Simulation summary

Compound; Case; Functional; Remark; Result
a-Si3N4 with 4.3 NH2/nm² and 4.3 NH/nm²; "reaction N-H* + Hf(MeCp)2Me(OMe) → N-Hf(MeCp)2(OMe)* + CH4 (Hf(MeCp)2Me(OMe) = methoxo(methyl)bis(methylcyclopentadienyl)hafnium) at a full inhibitor layer of acetylacetone (enol) (bound by Hacac + NH2* → C5H7O2* + NH3; 3.4 per nm²), less one molecule per cell,, 1.16 nm² surface unit cell"; ωB97M-V//r2SCAN+rVV10; "not checked against measurements; its edge-sharing tetrahedra may be unusually reactive; one patch of a glass that a learned potential made; the separated products may be too high; the slab has a lower form"; reaction energy between isolated reactants and isolated products -0.28 eV
the reaction BO* → B* + O* on Mo(110); -; r2SCAN+rVV10//rev-vdW-DF2; not checked against measurements; reaction energy E_rxn, non-interacting separate adsorbates -0.32 eV
dissociation of adsorbed CH3CCH2 into adsorbed CH2CCH2 and H on the Al/Ir-terminated IrAl(110) surface; -; optB88-vdW//rev-vdW-DF2; not checked against measurements; reaction energy E_rxn, non-interacting separate adsorbates -0.07 eV
reaction H2* + Cl* → HCl* + H* on Al/Ni-terminated NiAl(110) precovered with 8.5 Cl per nm²; 0.94 nm² surface supercell; r2SCAN+rVV10//rev-vdW-DF2; not checked against measurements; reaction energy E_rxn, non-interacting separate adsorbates 0.28 eV